First-principles data

formula	symmetry	system	method	remark	surface energy [J/m²]
Ta2AsP	Imm2, no. 44	(010) slab, 5.1 Å thick film	PET-OMat-S (machine-learned potential)	-	2.47
argutite (germanium dioxide)	-	(100) slab, 4.4 Å thick film	DFT-PBEsol	-	1.01
Heusler MnNi2Ge	Fm-3m	(110) surface, 4.1 Å film	CHGNet 0.3.0 (machine-learned potential)	-	0.86
AlGa3Ni2La2	Cmmm, no. 65	(100) slab, 4.2 Å thick film	MACE-MPA-0 (machine-learned potential)	-	1.07
tetragonal Cu3Ba2YO6	-	(101) slab, 3.7 Å thick film	PW91	doubtful: it includes the strain energy of another functional's geometry	0.78
SnSi2	I41/amd	(110) surface, 8.7 Å film	DFT (r2SCAN)	doubtful: it includes the strain energy of another functional's geometry	1.00
Cu3Au-type Au3Li	-	(111) slab, 4.6 Å thick film	MS2	doubtful: it includes the strain energy of another functional's geometry	0.95
In3PAsSb	P3m1, no. 156	(11-20) slab, 4.4 Å thick film	PBE+D3(BJ)	doubtful: it includes the strain energy of another functional's geometry	0.51